formula; space group; case; theory; result
monoclinic V2O3; -; neutral vanadium-site vacancy, in the vanadium-rich limit; r2SCAN+U; change of net moment 1 μB
Ba2P2Se6; No. 14; Sb substituting for Se, reduced coordinates (0.33, 0.52, 0.26), position 4e; r2SCAN+rVV10 with HSE06 band edges; emission width at 300 K (electron capture at charge 0) 0.32 eV
CaScIrO6; No. 163; (0001) surface plane, terminated by a half-occupied layer of Ca over 3 O; r2SCAN; moment within spheres of topmost atoms (Ir) 0.66 μB
CaSb10O10S6; No. 15; (10-1) surface plane, terminated by Sb over S; r2SCAN; tensile surface stress averaged over directions -0.1 N/m